First-principles data

a-SiO2 with an OH site density of 4.1 sites/nm², reaction [C2H3O2]* + Hf(OiPr)4 → OiPr* + [C2H3O2]Hf(OiPr)3 (Hf(OiPr)4 = tetraisopropoxohafnium) at a full inhibitor layer of acetic acid (bound by AcOH + OH* → C2H3O2* + H2O; 3.4 per nm²), 1.45 nm² surface unit cell, gas-phase pressure of 10 Pa
functional: transition-state theory on ωB97M-V//r2SCAN+rVV10
remark: not checked against measurements; an unconfirmed saddle; one patch of a glass that a learned potential made; the slab has a lower form; with estimated vibrations
log10 of the net rate per site in s⁻¹, ignoring competing reactions (150 °C): 3.2
log10 of the net rate per site in s⁻¹, ignoring competing reactions (250 °C): 3.5
log10 of the net rate per site in s⁻¹, ignoring competing reactions (350 °C): 2.1

m-HfO2, Ag interstitial (Ag_i), charge +1, atom: Ag with 6 O at 2.13 to 2.64 Å and 3 Hf at 2.57 to 2.84 Å, part of the defect
functional: r²SCAN
Bader charge of Ag (ground state): 0.52 e

reaction Mo(Cp)* + H* → Mo* + CpH* on Mo/Si-terminated tetragonal MoSi2(110)
functional: rev-vdW-DF2
remark: this method puts whole depositions too far uphill
reaction energy (each species adsorbed separately): 1.33 eV

Σ3 (11-1)/(-1-15) ATGB with a [1-10] tilt axis in bcc-W
functional: PBEsol
remark: not checked against measurements
work of separation: 6.70 J/m²

vacant O site in amorphous Ga–Zn oxide (Ga:Zn = 5:1), sample #7, 174 atoms
functional: r2SCAN + transition-state theory
remark: a learned potential made the glass; not checked against measurements
activation energy of the defect's diffusivity (charge +2, 100 to 400 °C): 1.36 eV
log10 of the diffusivity's Arrhenius prefactor in cm²/s (charge +2, 100 to 400 °C): -1.7

SiH3OC(CH3)(CHC(CH3)(O)) adsorbate on Mo(321)
functional: rev-vdW-DF2
remark: a lower, chelated state may have been missed; some starts fell apart, so it may be short-lived
O-Si bond length within the adsorbate: 1.71 Å
longest Si-H bond length within the adsorbate: 1.74 Å

4H-SiC, B-for-Si substitution (B_Si), 4H polytype, charge -1, C3v symmetry, local vibrational mode: the 3rd highest of 3, mostly of atoms other than the defect's B, in a phonon gap
functional: r²SCAN
remark: its lab check passed, but had no case like this
harmonic wavenumber: 665 cm-1
harmonic wavenumber (¹⁰B in place of ¹¹B at the defect's B): 668 cm-1
harmonic wavenumber (¹³C in place of ¹²C at a C 1.79 Å from the defect's B): 653 cm-1

reaction CrOBr3(g) + e⁻ → CrBr3⁻(g) + O(g)
functional: CCSD(T)//ωB97X-D3(BJ)
remark: not checked against measurements; a large triples correction
thermochemical threshold energy at 0 K: 0.66 eV